DFT results

We ran SevenNet-0 (machine-learned potential) on Ti4MnFe2Pd (P4/mmm) and found that its energy of mixing from Ti4Mn3Pd and Ti4Fe3Pd in the P4/mmm structure is -20.58 meV/atom.